{"compound": "hexagonal close-packed aluminum", "method": "DFT (PBEsol)", "density of states within about 0.4 eV of the Fermi level [states/eV per atom]": 0.403}